{"formula": "the Σ3 (111)[1-10] symmetric tilt grain boundary in fcc Ir", "case": "pulled along its normal at 0 K with the lateral lattice held, 12-site bicrystal 2.7 Å across at its narrowest with boundaries 13 Å apart", "xc": "RPBE", "remark": "not checked against measurements", "change in the ideal tensile strength from the perfect crystal's (that being pulled the same way in its smallest cell) [%]": -10.1}
{"formula": "Σ3 (111)[1-10] symmetric tilt grain boundary in CsCl-type IrAl", "case": "pulled along its normal at 0 K with the lateral lattice held, 32-site bicrystal 4.2 Å across at its narrowest with boundaries 14 Å apart", "xc": "RPBE", "remark": "not checked against measurements", "change in the ideal tensile strength from the perfect crystal's (that being pulled the same way in its smallest cell) [%]": -18.0}